formula & case & method & result \\
\hline
gaseous FeF2(CO)2 & name: dicarbonyldifluoroiron & ωB97X-D3(BJ) & Fe–F distance (center to ligand) 1.805 Å; Fe–C distance (center to ligand) 2.180 Å; carbon–iron–carbon angle 100 deg; narrowest C–Fe–F angle 99 deg; maximum C-Fe-F angle 101 deg; fluorine–iron–fluorine angle 148 deg \\
gaseous FeF(CO)3⁺ & quintet, cation of: tricarbonylfluoroiron & ωB97X-D3(BJ) & d(Fe–F) 1.743 Å; shortest centre–ligand Fe–C bond distance 2.170 Å; max. central atom-ligand distance d(Fe-C) 2.184 Å; min ∠C-Fe-C 100 deg; largest ∠C–Fe–C 125 deg; narrowest C–Fe–F angle 101 deg \\